Computed values

bare Ru(0001), reaction Ru(EtCp)2 → C14H17Ru* + H* (by C-H scission; Ru(EtCp)2 = bis(ethylcyclopentadienyl)ruthenium) at a full inhibitor layer of bis(dimethylamino)dimethylsilane (bound by SiMe2(NMe2)2 → SiC6H17N2* + ½ H2; 1.9 per nm²), 1.57 nm² cell / r²SCAN+rVV10 (remark: an unconfirmed saddle; the inhibitors move aside, over an unknown barrier) / interatomic distance between the reacting carbon and hydrogen atoms at the transition state 1.52 Å / interatomic distance between the reacting hydrogen and ruthenium atoms at the transition state 2.76 Å / interatomic distance between the reacting carbon and ruthenium atoms at the transition state 2.31 Å
bare W(110) slab, reaction Hf(OtBu)4 → C16H35HfO4* + H* (by C-H scission; Hf(OtBu)4 = tetrakis(tert-butoxo)hafnium) at a full inhibitor layer of bis(dimethylamino)dimethylsilane (bound by SiMe2(NMe2)2 → SiC4H12N* + C2H6N*; 1.3 per nm²), less one molecule per cell,, surface cell area 1.48 nm² / r²SCAN+rVV10 / interatomic distance between the reacting carbon and hydrogen atoms at the transition state 1.44 Å / interatomic distance between the reacting hydrogen and tungsten atoms at the transition state 1.83 Å / interatomic distance between the reacting carbon and tungsten atoms at the transition state 2.35 Å